Calculated properties

nickel oxide (Ni5O8) (C2/m, No. 12) / HSE06 hybrid DFT (remark: not the ground state; doubtful: it includes the strain energy of another functional's geometry) / formation energy -0.9 eV/atom